Experimentally, CaTiO3 (perovskite, Pnma) has a formation enthalpy of -1661 kJ/mol (298.15 K). When tetragonal CaTiO3 perovskite is calculated with the RPA on formation and cohesion (on r²SCAN's orbitals) (remark: from hcp Ti), the formation energy by the RPA is -3.36 eV per atom.
When the (101) surface of RuIn3 (space group P42/mnm) is calculated with r²SCAN (remark: may be polar), the surface energy is 1.23 J/m².